DFT results

Crystal & Space group & Theory & Result \\
\hline
Ca$_3$SeS$_2$ & P-3m1 & DFT-r2SCAN & elastic tensor component C$_{11}$ 110 GPa; elastic tensor component C$_{12}$ 29.1 GPa; elastic tensor component C$_{13}$ 35.5 GPa; elastic tensor component C$_{33}$ 103 GPa; elastic tensor component C$_{44}$ 46.9 GPa; elastic tensor component C$_{14}$ 8.9 GPa \\
AuSnF & C2 & DFT-r2SCAN & elastic tensor component C$_{44}$ 12.3 GPa; elastic tensor component C$_{55}$ 13.3 GPa; elastic tensor component C$_{66}$ 20.2 GPa; elastic tensor component C$_{15}$ -4.3 GPa; elastic tensor component C$_{25}$ -0.9 GPa; elastic tensor component C$_{35}$ -5.3 GPa \\
CoGaAl & Pnma & DFT-r2SCAN & elastic tensor component C$_{11}$ 233 GPa; elastic tensor component C$_{12}$ 75.3 GPa; elastic tensor component C$_{13}$ 109 GPa; elastic tensor component C$_{22}$ 220 GPa; elastic tensor component C$_{23}$ 39.3 GPa; elastic tensor component C$_{33}$ 168 GPa \\
K2PtH6 & Fm-3m & DFT-r2SCAN & elastic tensor component C$_{11}$ 30.8 GPa; elastic tensor component C$_{12}$ 12.0 GPa; elastic tensor component C$_{44}$ 10.4 GPa \\
Na$_2$H$_2$P$_2$O$_6$·6H$_2$O & C2/c & r2SCAN+rVV10 & elastic tensor component C$_{44}$ 17.5 GPa; elastic tensor component C$_{55}$ 16.0 GPa; elastic tensor component C$_{66}$ 13.1 GPa; elastic tensor component C$_{15}$ 3.5 GPa; elastic tensor component C$_{25}$ 2.1 GPa; elastic tensor component C$_{35}$ -0.1 GPa \\
C$_7$H$_5$Cl$_2$FN$_2$O$_3$ & P-1 & r2SCAN+rVV10 & elastic tensor component C$_{24}$ -2.7 GPa; elastic tensor component C$_{25}$ -0.8 GPa; elastic tensor component C$_{26}$ 5.4 GPa; elastic tensor component C$_{34}$ -2.1 GPa; elastic tensor component C$_{35}$ -4.4 GPa; elastic tensor component C$_{36}$ 4.1 GPa \\
SrV$_6$O$_{11}$ & Cc & r2SCAN+U & elastic tensor component C$_{46}$ 0.9 GPa \\
Mn$_3$F$_8$·12H$_2$O & P-1 & r2SCAN+U+rVV10 & elastic tensor component C$_{44}$ 12.3 GPa; elastic tensor component C$_{55}$ 13.6 GPa; elastic tensor component C$_{66}$ 11.6 GPa; elastic tensor component C$_{14}$ 2.1 GPa; elastic tensor component C$_{15}$ -4.8 GPa; elastic tensor component C$_{16}$ -4.2 GPa \\
Ag$_3$Au$_3$Al$_2$ & P-62m & DFT-r2SCAN & elastic tensor component C$_{11}$ 166 GPa; elastic tensor component C$_{12}$ 94.8 GPa; elastic tensor component C$_{13}$ 103 GPa; elastic tensor component C$_{33}$ 203 GPa; elastic tensor component C$_{44}$ 41.8 GPa \\
stannous telluride & Cmcm & r2SCAN+rVV10 & elastic tensor component C$_{11}$ 79.8 GPa; elastic tensor component C$_{12}$ 3.0 GPa; elastic tensor component C$_{13}$ 44.9 GPa; elastic tensor component C$_{22}$ 51.2 GPa; elastic tensor component C$_{23}$ -1.8 GPa; elastic tensor component C$_{33}$ 74.0 GPa \\
HfSbSe$_4$ & C2/m & r2SCAN+rVV10 & elastic tensor component C$_{11}$ 34.4 GPa; elastic tensor component C$_{12}$ 16.4 GPa; elastic tensor component C$_{13}$ 24.9 GPa; elastic tensor component C$_{22}$ 98.1 GPa; elastic tensor component C$_{23}$ 23.3 GPa; elastic tensor component C$_{33}$ 85.0 GPa \\
Sn3Sb2Se6 & P-3 & r2SCAN+rVV10 & elastic tensor component C$_{11}$ 46.1 GPa; elastic tensor component C$_{12}$ 28.0 GPa; elastic tensor component C$_{13}$ 24.7 GPa; elastic tensor component C$_{33}$ 53.8 GPa; elastic tensor component C$_{44}$ 19.1 GPa; elastic tensor component C$_{14}$ 6.2 GPa \\
TaW$_3$B$_4$ & Pmm2 & DFT-r2SCAN & elastic tensor component C$_{11}$ 588 GPa; elastic tensor component C$_{12}$ 223 GPa; elastic tensor component C$_{13}$ 233 GPa; elastic tensor component C$_{22}$ 561 GPa; elastic tensor component C$_{23}$ 235 GPa; elastic tensor component C$_{33}$ 564 GPa \\
NiPdTaTe$_3$ & P2$_1$/m & r2SCAN+rVV10 & elastic tensor component C$_{44}$ 36.9 GPa; elastic tensor component C$_{55}$ 19.9 GPa; elastic tensor component C$_{66}$ 15.2 GPa; elastic tensor component C$_{15}$ 5.4 GPa; elastic tensor component C$_{25}$ 11.5 GPa; elastic tensor component C$_{35}$ 24.7 GPa \\
LaY$_5$Se$_6$ & C2/m & DFT-r2SCAN & elastic tensor component C$_{46}$ 33.9 GPa \\
Co$_5$Ni$_2$ & C2/m & DFT-r2SCAN & elastic tensor component C$_{46}$ -3.5 GPa \\